Compound; Space group; Method; Remark; Formation energy [eV/atom]; experiment
BaPd4O8; R-3m; HSE06; doubtful: it includes the strain energy of another functional's geometry; -0.61; -
CNV₂W₄; P3̄m1, No. 164; PBEsol; -; 0.08; -
BiAlPAs; Cc; MACE-MPA-0 (machine-learned potential); -; -0.12; -
Ti3Nb3Al2C4; P3m1; r2SCAN; -; -0.83; -
ordered HgS₀.₂₅Te₀.₂₅Se₀.₅; Cm, No. 8; PET-OMat-S+D3(BJ) (machine-learned potential); -; -0.13; -
MoNTi; Imma, No. 74; SevenNet-l3i5 (machine-learned potential); doubtful: it relaxed to a cell whose proportions differ from the given one's by over 8%; -0.91; -
AsCMgSc₂; P4/mmm, No. 123; SCAN; doubtful: it includes the strain energy of another functional's geometry; -0.76; -
PbSn₅Te₆; C2/m, No. 12; PET-MAD-S 1.6 (machine-learned potential); -; -0.32; -
ordered Sr₀.₂₅Ca₀.₇₅Se₂; P2, No. 3; HSE06; -; -1.40; -
CrCu₂InO₄; C2/m, No. 12; TM; "not the ground state; doubtful: it includes the strain energy of another functional's geometry"; -1.28; -
Fe₃Ga₂InIr₃Ti₃; Imm2, No. 44; AM05; -; -0.57; -
AgO₂Sr; C2/m, No. 12; BEEF-vdW; -; -1.58; -
Cd₆O₈Zr; Fm3̄m, No. 225; r²SCAN+D3(BJ); -; -1.70; -
BiHf₂N; P6₃/mmc, No. 194; r2SCAN; -; -0.87; -
LaPtSn₃; I4mm, No. 107; PBEsol; -; -0.69; -
Cu₂GaS₄Tl; I4̄, No. 82; LDA; -; -0.51; -
As₄Ga₃In₄Sb₃; R3m, No. 160; PBEsol; -; -0.13; -
O₈Pt₄Sr; R3̄m, No. 166; r²SCAN+rVV10; -; -0.82; -
Al₂AsGa₃N₂P₂; Cm, No. 8; SG4; -; -0.39; -
Ir3PtGa4; P4/mmm; r2SCAN; -; -0.46; -
ordered CaAs₀.₂₅P₂.₇₅; P1, No. 1; PBEsol; -; -0.58; -
As₂BaCuNb; I4̄m2, No. 119; MACE-MPA-0 (machine-learned potential); -; -0.64; -
Al₃Cu₂La; P6/mmm, No. 191; PET-OMat-S (machine-learned potential); -; -0.46; -
magnesium boronitride; P4/mmm, No. 123; PET-OMat-S (machine-learned potential); -; -0.87; -
ordered Mg₀.₅Cd₀.₂₅Zn₀.₂₅O; Cm, No. 8; PBEsol; -; -1.93; -
AlHf₂Ni; Pmm2, No. 25; SCAN+rVV10; -; -0.30; -
C₃Hf₂Nb; P3̄m1, No. 164; LAK; doubtful: it includes the strain energy of another functional's geometry; -0.95; -
ordered Ba₁.₅Sr₀.₅CdSb₂; Cm, No. 8; SCAN; doubtful: it includes the strain energy of another functional's geometry; -1.00; -
BN; P-6m2; rev-vdW-DF2; -; -1.35; BN (phase not stated): formation enthalpy -254.4 kJ/mol (298 K)
MgSb₂Zn₂; P3̄m1, No. 164; TM; -; -0.08; -
KLiSe; P4/nmm, No. 129; rev-vdW-DF2; -; -1.27; -
Nb₃S₈Zr; P3̄m1, No. 164; r²SCAN+D3(BJ); -; -1.38; -